Relaxed structures from a DFT study of interstitial C at the threading edge (a-type) dislocation in AlN (P63mc)

They can include metastable forms and reference structures, such as a clean host or a free molecule. Learned potentials proposed many of the starting structures, and made any amorphous part.

The defect in the dipole's cell (Al340CN340, charge -1, net moment 1 μB), relaxed in r2SCAN:
681
Lattice="26.4386 0 -0.0002 1.6211 26.9622 -0.0001 0 0 9.9566" pbc="T T T"
Al 18.036 19.362 0.01
Al 15.061 19.535 0.001
Al 16.827 22.145 0.002
N 8.99 9.058 1.823
N 25.091 16.458 1.841
N 20.89 19.127 1.828
N 26.444 19.312 1.832
N 22.177 0.117 1.894
N 18.912 0.158 1.906
N 25.479 0.24 1.891
N 2.373 0.434 1.891
N 15.578 0.37 1.905
N 5.688 0.609 1.896
N 12.257 0.579 1.904
N 8.972 0.68 1.901
N 20.564 2.805 1.896
N 23.79 2.818 1.893
N 0.623 2.931 1.893
N 17.324 2.891 1.902
N 3.944 3.11 1.895
N 14.016 3.081 1.904
N 7.306 3.315 1.901
N 10.658 3.306 1.905
N 19.011 5.518 1.896
N 22.181 5.479 1.892
N 25.362 5.522 1.892
N 2.148 5.647 1.896
N 15.808 5.637 1.903
N 5.448 5.864 1.905
N 12.521 5.857 1.911
N 8.979 6.251 1.935
N 20.663 8.199 1.886
N 23.72 8.194 1.884
N 17.626 8.292 1.889
N 26.771 8.281 1.882
N 3.335 8.461 1.879
N 14.637 8.467 1.886
N 6.216 8.745 1.857
N 11.764 8.747 1.861
N 22.199 10.908 1.877
N 19.225 10.978 1.882
N 25.179 10.956 1.874
N 1.688 11.123 1.874
N 16.284 11.147 1.884
N 4.596 11.361 1.87
N 13.382 11.375 1.878
N 7.492 11.612 1.859
N 10.488 11.615 1.861
N 23.679 13.634 1.863
N 20.737 13.658 1.873
N 17.818 13.831 1.882
N 26.598 13.793 1.865
N 3.071 14.012 1.869
N 14.907 14.042 1.883
N 5.997 14.224 1.869
N 11.982 14.236 1.876
N 8.99 14.3 1.871
N 22.229 16.322 1.855
N 19.334 16.498 1.879
N 1.557 16.67 1.862
N 16.427 16.718 1.887
N 4.492 16.867 1.87
N 13.486 16.891 1.884
N 7.483 16.973 1.875
N 10.495 16.98 1.879
N 23.647 19.232 1.856
N 18.022 19.379 1.897
N 2.927 19.506 1.863
N 15.054 19.547 1.89
N 5.936 19.628 1.874
N 12.034 19.648 1.887
N 8.984 19.676 1.881
N 24.312 21.665 1.881
N 20.026 21.91 1.895
N 16.833 22.141 1.9
N 27.516 22.063 1.854
N 4.239 22.224 1.875
N 7.396 22.32 1.884
N 10.543 22.339 1.891
N 13.685 22.278 1.896
N 22.16 24.336 1.907
N 25.537 24.481 1.883
N 18.733 24.623 1.906
N 2.448 24.733 1.882
N 15.428 24.84 1.903
N 5.725 24.896 1.888
N 8.963 24.983 1.893
N 12.185 24.966 1.899
Al 22.228 18.079 2.45
Al 25.1 18.224 2.449
C 23.394 20.618 2.403
Al 23.902 23.537 2.443
Al 22.175 1.933 2.471
Al 18.932 1.974 2.477
Al 25.444 2.041 2.471
Al 2.319 2.222 2.473
Al 15.634 2.163 2.481
Al 5.655 2.408 2.475
Al 12.305 2.379 2.481
Al 8.98 2.49 2.478
Al 20.586 4.607 2.478
Al 23.777 4.62 2.475
Al 0.56 4.725 2.476
Al 17.386 4.693 2.481
Al 3.837 4.895 2.48
Al 14.126 4.87 2.485
Al 7.203 5.103 2.501
Al 10.772 5.093 2.505
Al 19.113 7.318 2.483
Al 22.189 7.278 2.48
Al 25.273 7.32 2.479
Al 1.902 7.439 2.481
Al 16.063 7.433 2.487
Al 4.905 7.627 2.484
Al 13.072 7.624 2.49
Al 7.735 7.929 2.492
Al 10.246 7.932 2.496
Al 20.691 9.995 2.481
Al 23.702 9.989 2.478
Al 17.703 10.093 2.484
Al 26.702 10.078 2.477
Al 3.221 10.258 2.476
Al 14.756 10.27 2.483
Al 6.127 10.518 2.475
Al 11.856 10.523 2.479
Al 8.991 10.755 2.475
Al 22.2 12.693 2.476
Al 25.177 12.743 2.471
Al 19.231 12.772 2.482
Al 1.678 12.919 2.471
Al 16.302 12.949 2.483
Al 4.595 13.148 2.473
Al 13.39 13.166 2.482
Al 7.511 13.361 2.479
Al 10.473 13.366 2.482
Al 20.73 15.439 2.479
Al 23.69 15.405 2.468
Al 17.823 15.63 2.486
Al 26.603 15.582 2.461
Al 3.078 15.802 2.468
Al 14.911 15.839 2.485
Al 6.013 15.997 2.476
Al 11.972 16.012 2.484
Al 8.992 16.07 2.48
Al 19.401 18.289 2.493
Al 1.516 18.458 2.46
Al 16.494 18.517 2.491
Al 4.461 18.651 2.469
Al 13.522 18.679 2.485
Al 7.472 18.754 2.475
Al 10.505 18.762 2.481
Al 26.064 21.04 2.451
Al 18.345 21.151 2.5
Al 2.709 21.281 2.454
Al 15.223 21.33 2.485
Al 5.843 21.41 2.466
Al 12.101 21.434 2.48
Al 8.975 21.461 2.474
Al 20.335 23.66 2.49
Al 27.286 23.824 2.453
Al 17.024 23.914 2.486
Al 4.127 24.004 2.462
Al 7.364 24.107 2.47
Al 10.571 24.128 2.476
Al 13.779 24.064 2.48
Al 22.161 26.194 2.47
Al 25.47 26.297 2.46
Al 18.817 26.41 2.481
Al 2.371 26.514 2.465
Al 15.497 26.628 2.481
Al 5.685 26.686 2.469
Al 8.964 26.78 2.473
Al 12.217 26.762 2.477
Al 21.368 20.769 2.642
N 7.703 7.841 4.344
N 10.277 7.84 4.347
N 8.992 10.725 4.332
N 23.699 15.371 4.341
N 26.624 15.547 4.346
N 22.213 18.023 4.301
N 25.087 18.166 4.305
N 1.505 18.444 4.349
N 23.893 23.546 4.348
N 18.929 2.001 4.389
N 22.178 1.956 4.384
N 25.448 2.068 4.38
N 15.629 2.197 4.392
N 2.321 2.253 4.382
N 5.659 2.437 4.389
N 12.297 2.409 4.396
N 8.979 2.515 4.393
N 20.589 4.62 4.383
N 23.779 4.633 4.38
N 0.558 4.743 4.38
N 17.388 4.708 4.387
N 3.833 4.918 4.385
N 14.128 4.892 4.392
N 7.217 5.136 4.394
N 10.751 5.128 4.399
N 19.118 7.313 4.376
N 22.19 7.276 4.374
N 25.27 7.318 4.371
N 1.889 7.432 4.369
N 16.077 7.422 4.376
N 4.874 7.603 4.363
N 13.103 7.598 4.369
N 20.689 9.98 4.37
N 23.704 9.975 4.366
N 17.697 10.073 4.373
N 26.708 10.061 4.365
N 3.228 10.237 4.364
N 14.751 10.246 4.373
N 6.131 10.49 4.355
N 11.851 10.493 4.36
N 19.218 12.744 4.368
N 22.199 12.67 4.36
N 25.19 12.72 4.356
N 1.697 12.893 4.359
N 16.286 12.922 4.374
N 4.61 13.126 4.36
N 13.374 13.141 4.37
N 7.519 13.34 4.353
N 10.465 13.344 4.357
N 20.717 15.4 4.356
N 17.806 15.598 4.375
N 3.093 15.783 4.357
N 14.895 15.814 4.375
N 6.023 15.981 4.36
N 11.961 15.994 4.368
N 8.991 16.056 4.363
N 19.384 18.25 4.384
N 16.481 18.495 4.38
N 4.46 18.641 4.361
N 7.471 18.747 4.368
N 13.513 18.666 4.378
N 10.5 18.755 4.373
N 26.041 21.073 4.351
N 18.307 21.159 4.395
N 2.703 21.287 4.366
N 15.209 21.333 4.389
N 5.84 21.415 4.372
N 12.095 21.437 4.383
N 8.972 21.466 4.377
N 20.344 23.722 4.403
N 17.02 23.946 4.401
N 27.281 23.857 4.368
N 4.126 24.026 4.374
N 7.363 24.124 4.38
N 10.568 24.143 4.385
N 13.775 24.083 4.391
N 22.159 26.227 4.391
N 25.473 26.328 4.376
N 2.374 26.548 4.377
N 18.811 26.455 4.394
N 5.688 26.714 4.382
N 15.49 26.662 4.395
N 8.964 26.803 4.386
N 12.213 26.786 4.391
N 21.28 20.789 4.467
Al 24.238 21.719 4.847
Al 5.435 5.872 4.94
Al 12.536 5.864 4.945
Al 8.986 6.306 4.864
Al 8.99 9 4.945
Al 22.216 16.299 4.947
Al 23.576 19.086 4.86
Al 26.389 19.297 4.949
Al 25.531 24.514 4.941
Al 22.172 0.139 4.956
Al 18.9 0.182 4.961
Al 25.479 0.268 4.953
Al 15.577 0.394 4.97
Al 2.373 0.463 4.958
Al 5.69 0.631 4.961
Al 12.259 0.599 4.968
Al 8.974 0.697 4.963
Al 20.563 2.82 4.962
Al 23.79 2.836 4.959
Al 17.322 2.91 4.964
Al 0.623 2.955 4.958
Al 3.943 3.136 4.958
Al 14.018 3.103 4.965
Al 7.307 3.341 4.955
Al 10.659 3.33 4.958
Al 19.015 5.524 4.964
Al 22.181 5.487 4.962
Al 25.358 5.532 4.959
Al 15.819 5.645 4.961
Al 2.138 5.659 4.955
Al 20.664 8.195 4.967
Al 23.719 8.191 4.965
Al 17.629 8.284 4.97
Al 26.768 8.275 4.963
Al 3.329 8.447 4.964
Al 14.645 8.452 4.971
Al 6.22 8.711 4.957
Al 11.761 8.712 4.961
Al 22.197 10.897 4.967
Al 25.184 10.944 4.964
Al 19.218 10.965 4.97
Al 1.698 11.105 4.963
Al 16.277 11.13 4.972
Al 4.608 11.34 4.963
Al 13.372 11.353 4.969
Al 7.504 11.584 4.963
Al 10.478 11.587 4.966
Al 20.727 13.64 4.969
Al 23.681 13.615 4.962
Al 17.807 13.814 4.974
Al 26.612 13.768 4.958
Al 3.086 13.993 4.96
Al 14.896 14.023 4.972
Al 6.011 14.205 4.964
Al 11.972 14.217 4.97
Al 8.992 14.285 4.966
Al 25.101 16.415 4.951
Al 19.327 16.486 4.981
Al 1.561 16.653 4.953
Al 16.424 16.703 4.977
Al 4.5 16.852 4.961
Al 13.482 16.876 4.975
Al 7.487 16.963 4.966
Al 10.494 16.97 4.97
Al 18.039 19.373 4.981
Al 2.907 19.496 4.958
Al 15.064 19.537 4.981
Al 5.93 19.623 4.965
Al 12.038 19.643 4.975
Al 8.984 19.673 4.969
Al 16.84 22.143 4.99
Al 27.499 22.074 4.957
Al 4.231 22.232 4.959
Al 7.394 22.327 4.964
Al 10.546 22.344 4.97
Al 13.691 22.281 4.976
Al 22.111 24.368 4.957
Al 18.742 24.645 4.989
Al 2.443 24.758 4.954
Al 5.724 24.916 4.96
Al 15.436 24.857 4.976
Al 8.966 24.998 4.965
Al 12.189 24.979 4.969
Al 20.896 19.13 5.07
Al 20.013 21.907 5.09
N 23.577 19.003 6.737
N 6.216 8.745 6.835
N 11.764 8.748 6.84
N 8.99 9.059 6.801
N 4.596 11.362 6.848
N 7.492 11.612 6.837
N 10.487 11.615 6.84
N 20.729 13.639 6.848
N 23.681 13.612 6.839
N 26.603 13.782 6.844
N 3.071 14.014 6.849
N 5.997 14.225 6.847
N 8.99 14.301 6.849
N 22.215 16.247 6.813
N 25.101 16.42 6.83
N 1.553 16.673 6.841
N 4.491 16.868 6.848
N 26.393 19.317 6.827
N 2.908 19.506 6.842
N 24.148 21.782 6.779
N 22.175 0.127 6.875
N 18.908 0.174 6.881
N 25.48 0.246 6.868
N 2.371 0.433 6.869
N 15.572 0.383 6.885
N 5.687 0.608 6.874
N 12.255 0.581 6.882
N 8.971 0.68 6.88
N 20.564 2.81 6.874
N 23.791 2.821 6.872
N 0.625 2.933 6.871
N 17.322 2.897 6.88
N 3.944 3.11 6.874
N 14.014 3.085 6.882
N 7.306 3.315 6.879
N 10.657 3.307 6.883
N 19.01 5.519 6.874
N 22.181 5.48 6.87
N 25.363 5.522 6.87
N 2.149 5.647 6.874
N 15.807 5.638 6.881
N 5.448 5.864 6.883
N 12.519 5.859 6.889
N 8.979 6.251 6.913
N 20.663 8.198 6.864
N 23.721 8.192 6.862
N 17.624 8.291 6.867
N 26.772 8.279 6.86
N 3.336 8.46 6.857
N 14.637 8.468 6.865
N 22.198 10.901 6.854
N 25.181 10.949 6.851
N 19.222 10.973 6.859
N 1.69 11.12 6.853
N 16.284 11.148 6.863
N 13.382 11.376 6.856
N 17.819 13.835 6.863
N 14.907 14.043 6.861
N 11.982 14.236 6.854
N 19.341 16.511 6.865
N 16.427 16.72 6.865
N 13.485 16.891 6.862
N 7.482 16.973 6.853
N 10.494 16.98 6.858
N 20.967 19.165 6.937
N 18.028 19.382 6.865
N 15.056 19.545 6.87
N 5.928 19.627 6.853
N 12.033 19.648 6.865
N 8.981 19.676 6.86
N 19.924 21.983 6.921
N 16.815 22.14 6.884
N 27.463 22.056 6.852
N 4.222 22.22 6.858
N 7.39 22.318 6.864
N 10.54 22.339 6.869
N 13.68 22.277 6.875
N 22.147 24.37 6.887
N 25.533 24.507 6.858
N 2.442 24.73 6.86
N 18.722 24.662 6.899
N 15.426 24.843 6.883
N 5.722 24.894 6.866
N 8.962 24.983 6.872
N 12.184 24.966 6.877
Al 22.174 1.939 7.45
Al 25.446 2.044 7.448
Al 25.182 12.734 7.45
Al 1.682 12.915 7.45
Al 23.691 15.377 7.442
Al 26.61 15.569 7.442
Al 3.076 15.807 7.446
Al 22.216 17.966 7.445
Al 25.046 18.199 7.415
Al 1.484 18.468 7.435
Al 4.448 18.653 7.447
Al 22.715 20.541 7.384
Al 25.912 21.065 7.393
Al 2.675 21.28 7.434
Al 5.833 21.409 7.445
Al 23.881 23.565 7.408
Al 27.268 23.829 7.43
Al 4.121 24.002 7.441
Al 7.361 24.106 7.449
Al 22.151 26.208 7.445
Al 25.471 26.311 7.438
Al 2.368 26.514 7.443
Al 5.684 26.685 7.447
Al 18.931 1.982 7.454
Al 2.318 2.222 7.451
Al 15.631 2.171 7.46
Al 5.655 2.408 7.453
Al 12.304 2.38 7.459
Al 8.98 2.49 7.457
Al 20.586 4.61 7.456
Al 23.777 4.621 7.454
Al 0.561 4.726 7.454
Al 17.385 4.696 7.459
Al 3.837 4.894 7.458
Al 14.125 4.873 7.464
Al 7.203 5.103 7.479
Al 10.772 5.093 7.484
Al 19.112 7.318 7.461
Al 22.189 7.278 7.458
Al 25.273 7.319 7.457
Al 1.903 7.438 7.46
Al 16.062 7.434 7.465
Al 4.906 7.627 7.463
Al 13.071 7.625 7.468
Al 7.735 7.929 7.47
Al 10.246 7.932 7.474
Al 20.689 9.992 7.459
Al 23.702 9.986 7.456
Al 17.701 10.091 7.463
Al 26.704 10.075 7.455
Al 3.223 10.257 7.455
Al 14.756 10.271 7.462
Al 6.127 10.518 7.453
Al 11.855 10.524 7.457
Al 8.991 10.756 7.454
Al 22.198 12.684 7.453
Al 19.225 12.763 7.46
Al 16.302 12.952 7.462
Al 4.595 13.149 7.451
Al 13.39 13.167 7.46
Al 7.51 13.362 7.457
Al 10.473 13.366 7.46
Al 20.716 15.412 7.455
Al 17.827 15.641 7.464
Al 14.912 15.84 7.463
Al 6.011 15.999 7.454
Al 11.971 16.012 7.462
Al 8.991 16.071 7.458
Al 19.431 18.334 7.475
Al 16.506 18.521 7.465
Al 13.523 18.678 7.463
Al 7.467 18.754 7.454
Al 10.503 18.762 7.459
Al 18.374 21.162 7.458
Al 15.221 21.33 7.461
Al 12.098 21.434 7.458
Al 8.972 21.461 7.453
Al 20.332 23.642 7.47
Al 17.031 23.912 7.456
Al 10.57 24.128 7.454
Al 13.78 24.064 7.457
Al 18.814 26.429 7.461
Al 15.498 26.631 7.458
Al 8.963 26.779 7.452
Al 12.217 26.762 7.456
N 22.885 20.661 9.243
N 25.27 7.318 9.35
N 1.889 7.432 9.347
N 4.874 7.604 9.341
N 13.102 7.597 9.348
N 7.703 7.841 9.323
N 10.277 7.84 9.325
N 20.688 9.978 9.348
N 23.705 9.974 9.345
N 26.709 10.061 9.343
N 3.228 10.238 9.343
N 6.131 10.49 9.333
N 11.851 10.493 9.338
N 8.991 10.725 9.31
N 19.214 12.738 9.347
N 22.198 12.666 9.34
N 25.191 12.717 9.336
N 1.695 12.895 9.339
N 4.609 13.127 9.338
N 13.374 13.141 9.348
N 7.519 13.341 9.332
N 10.465 13.344 9.335
N 20.707 15.382 9.337
N 23.692 15.362 9.322
N 26.62 15.551 9.328
N 3.089 15.786 9.335
N 6.021 15.982 9.338
N 11.96 15.994 9.347
N 8.99 16.057 9.341
N 22.197 17.965 9.323
N 25.045 18.182 9.302
N 19.372 18.255 9.349
N 1.489 18.449 9.323
N 4.452 18.642 9.338
N 7.467 18.747 9.345
N 25.958 21.085 9.315
N 2.683 21.285 9.341
N 5.834 21.415 9.35
N 27.276 23.862 9.346
N 18.928 2.002 9.369
N 22.176 1.959 9.363
N 25.451 2.073 9.359
N 15.631 2.194 9.372
N 2.321 2.253 9.36
N 5.659 2.436 9.368
N 12.298 2.409 9.375
N 8.979 2.514 9.372
N 20.588 4.621 9.362
N 23.779 4.634 9.358
N 0.559 4.745 9.358
N 17.388 4.708 9.366
N 3.833 4.918 9.363
N 14.129 4.891 9.371
N 7.217 5.136 9.373
N 10.751 5.128 9.377
N 19.118 7.312 9.355
N 22.19 7.276 9.352
N 16.077 7.422 9.355
N 17.696 10.071 9.352
N 14.75 10.246 9.351
N 16.285 12.923 9.352
N 17.805 15.6 9.352
N 14.894 15.814 9.353
N 16.48 18.495 9.36
N 13.511 18.665 9.356
N 10.498 18.755 9.351
N 18.29 21.147 9.376
N 15.205 21.331 9.37
N 12.092 21.437 9.362
N 8.97 21.466 9.355
N 23.915 23.608 9.361
N 20.375 23.664 9.402
N 17.023 23.942 9.377
N 4.123 24.025 9.352
N 7.362 24.124 9.358
N 10.568 24.143 9.363
N 13.775 24.082 9.369
N 22.152 26.23 9.372
N 25.48 26.347 9.356
N 18.82 26.445 9.379
N 2.374 26.549 9.355
N 5.687 26.713 9.36
N 15.492 26.661 9.373
N 8.964 26.803 9.364
N 12.213 26.786 9.369
Al 8.986 6.306 9.842
Al 22.173 0.141 9.932
Al 18.903 0.185 9.943
Al 25.483 0.275 9.932
Al 15.58 0.39 9.948
Al 2.373 0.463 9.936
Al 5.689 0.631 9.939
Al 12.259 0.598 9.945
Al 8.974 0.696 9.942
Al 20.562 2.821 9.941
Al 23.791 2.837 9.937
Al 17.322 2.911 9.943
Al 0.625 2.957 9.936
Al 3.943 3.136 9.937
Al 14.018 3.102 9.943
Al 7.307 3.341 9.933
Al 10.659 3.329 9.936
Al 19.014 5.524 9.943
Al 22.181 5.487 9.941
Al 25.358 5.532 9.938
Al 15.819 5.644 9.94
Al 2.139 5.66 9.934
Al 5.436 5.873 9.919
Al 12.536 5.864 9.924
Al 20.664 8.194 9.946
Al 23.719 8.191 9.943
Al 17.629 8.283 9.948
Al 26.768 8.275 9.942
Al 3.329 8.447 9.943
Al 14.645 8.451 9.949
Al 6.22 8.711 9.935
Al 11.761 8.711 9.939
Al 8.99 9 9.923
Al 22.197 10.894 9.946
Al 25.184 10.942 9.943
Al 19.216 10.961 9.95
Al 1.697 11.106 9.941
Al 16.276 11.13 9.95
Al 4.608 11.341 9.941
Al 13.372 11.353 9.948
Al 7.504 11.584 9.941
Al 10.478 11.587 9.944
Al 20.723 13.629 9.949
Al 23.681 13.609 9.941
Al 17.806 13.815 9.95
Al 26.61 13.771 9.936
Al 3.085 13.995 9.938
Al 6.01 14.206 9.942
Al 11.971 14.217 9.949
Al 8.991 14.286 9.944
Al 22.202 16.264 9.948
Al 25.092 16.421 9.917
Al 19.33 16.489 9.949
Al 1.557 16.657 9.93
Al 4.497 16.853 9.939
Al 7.485 16.963 9.944
Al 10.493 16.97 9.949
Al 23.53 19.066 9.886
Al 20.903 19.187 9.897
Al 26.37 19.309 9.906
Al 2.897 19.495 9.933
Al 5.926 19.622 9.941
Al 8.982 19.673 9.947
Al 24.203 21.784 9.858
Al 19.977 21.85 9.944
Al 27.467 22.069 9.907
Al 4.221 22.23 9.933
Al 7.391 22.326 9.942
Al 10.544 22.344 9.948
Al 22.136 24.376 9.934
Al 25.539 24.538 9.919
Al 2.441 24.757 9.931
Al 5.723 24.915 9.938
Al 8.965 24.997 9.943
Al 12.189 24.978 9.947
Al 14.895 14.023 9.951
Al 16.423 16.702 9.954
Al 13.48 16.876 9.953
Al 12.036 19.642 9.952
Al 13.688 22.281 9.954
Al 18.745 24.631 9.951
Al 15.437 24.856 9.95
